Simulation summary

According to r2SCAN, orthorhombic BeSiN₂ (+1.6% biaxial strain in the (001) plane, other dimensions held) has a mean nearest-neighbour (NN) spacing of 1.758 Å, a minimum first-shell distance around Be of 1.778 Å and a maximum first-shell Be–neighbour separation r_max of 1.811 Å.
According to r2SCAN, CuNb₂S₅O in P1, No. 1 (+4.5% uniaxial strain along [010]) has a lattice parameter a of 4.962 Å, a b-axis lattice constant of 6.310 Å, a unit-cell parameter c of 7.392 Å, a ρ of 3.615 g/cm³, a mean nearest-neighbour (NN) spacing of 2.168 Å and a maximum first-shell O–neighbour separation r_max of 2.021 Å.
According to r2SCAN, TiTa₂W in Immm, No. 71 has a cell volume per atom of 17.2 Å³/atom.
According to PBEsol, La₂MnZnN in P4/mmm, No. 123 has a D(E) averaged from about 0.4 eV below to about 0.4 eV above EF of 0.721 states/eV per atom, an arithmetic mean of the Voigt and Reuss shear moduli of 46.28 GPa, a Young's modulus (Voigt–Reuss–Hill average) of 117.3 GPa, a maximum spin magnetic moment on a single atom of 2.258 μB, a Poisson's ratio from the Hill-averaged bulk and shear moduli of 0.267 and a longitudinal sound speed in the polycrystalline material of 4.613 km/s.
According to BEEF-vdW, Na₃AuO in Pm3̄m, No. 221 (+3% biaxial strain in the (001) plane, other dimensions held) has a calculated min. direct gap of 1.032 eV.
At the PBEsol level, ordered Sc₀.₂₅Ga₀.₂₅Al₀.₅N in P4̄2m, No. 111 shows an E_form of -1.26 eV atom⁻¹.
At the MACE-MPA-0 (machine-learned potential) level, Ti₃NiPd₂Ge₃ in Amm2, No. 38 (+1.5% uniaxial strain along [100]) shows a cell volume per atom of 15.2 Å³/atom.
At the rVV10 level, Al₂B in P3̄m1, No. 164 shows a D(E) averaged from about 0.2 eV below to about 0.2 eV above EF of 0.425 states/eV per atom and a Fermi velocity averaged over the Fermi surface of 8.723 10⁵ m/s.